1. orthorhombic nickel monogermanide in Pnma, dilute S impurity: r2SCAN ΔH$_{sol}$(S on Ge site) 0.03 eV, ΔH$_{sol}$(S on Ge site) at saturation 0.76 eV, S_Ge defect relaxation volume ΔV$_{rel}$ -0.3 Å³, S_Ge–vacancy binding energy 0.38 eV